Within HSE06, Si-site vanadium paired with the C self-interstitial in 4H-silicon carbide (4H polytype, charge 0, spin 1/2, on the quasi-cubic site of Si, about Cs symmetry, nucleus: Si with 4 C at 1.86 to 1.90 Å, 3.11 Å from the atom with the most spin, mean of 2 alike) (remark: the isotropic part lacks core polarization) is found to have an isotropic HFCC of ²⁹Si of -24.6 MHz and an axial spin-dipolar term b of the ²⁹Si A-tensor (A∥ = a_iso + 2b) of -1.51 MHz.